r2SCAN predicts that trigonal magnesium cadmium oxide (Mg$_2$CdO$_3$) (P-3m1) (for T = 300 K) has a phonon frequency below which 50% of the heat is carried for a grain size of 100 nm of 156 cm^-1 and a phonon frequency below which 90% of the heat is carried for a grain size of 100 nm of 354 cm^-1.
r2SCAN gives half-Heusler PtTiGe (for T = 600 K) a phonon frequency below which 50% of the heat is carried for a grain size of 100 nm of 79 cm^-1 and a phonon frequency below which 90% of the heat is carried for a grain size of 100 nm of 141 cm^-1.
r2SCAN predicts that monoclinic calcium yttrium niobium oxide (Ca$_2$YNbO$_6$) (P2$_1$/c) (for T = 300 K) has a phonon frequency below which 50% of the heat is carried for a grain size of 100 nm of 84 cm^-1 and a phonon frequency below which 90% of the heat is carried for a grain size of 100 nm of 272 cm^-1.
r2SCAN predicts that rhombohedral titanium iron antimonide (Ti$_2$Fe$_3$Sb$_2$) (R3m) (for T = 300 K) has a phonon frequency below which 50% of the heat is carried for a grain size of 100 nm of 93 cm^-1 and a phonon frequency below which 90% of the heat is carried for a grain size of 100 nm of 204 cm^-1.
r2SCAN predicts that Ca3Ir(CN)3 (P63/m) (at 300 K) has a phonon frequency below which 50% of the heat is carried for a grain size of 100 nm of 50 cm^-1 and a phonon frequency below which 90% of the heat is carried for a grain size of 100 nm of 182 cm^-1.
r2SCAN predicts that PbZrO4 (I41md) (at 600 K) has a phonon frequency below which 50% of the heat is carried for a grain size of 100 nm of 80 cm^-1 and a phonon frequency below which 90% of the heat is carried for a grain size of 100 nm of 222 cm^-1.
r2SCAN gives double perovskite MgLa$_2$GeO$_6$ (for T = 600 K) a phonon frequency below which 50% of the heat is carried for a grain size of 100 nm of 106 cm^-1 and a phonon frequency below which 90% of the heat is carried for a grain size of 100 nm of 527 cm^-1.
r2SCAN predicts that orthorhombic Ca$_2$PF (Pmmn) (for T = 300 K) has a phonon frequency below which 50% of the heat is carried for a grain size of 100 nm of 119 cm^-1 and a phonon frequency below which 90% of the heat is carried for a grain size of 100 nm of 236 cm^-1.